DFT-r2SCAN run on TaSi2–CdTe(001) interface finished: interface energy = 1.58 J m⁻²
DFT-r2SCAN run on NiGe–AlAs(001) interface finished: interface energy = 1.37 J m⁻²